First-principles data

Compound	Space group	Theory	Result
cadmium indate (CdIn2O4)	#160	DFT (PBEsol)	formation energy -1.48 eV/atom
CoIrAl2Cu2	#12	DFT (PBEsol)	cell volume per atom 12.4 Å³ per atom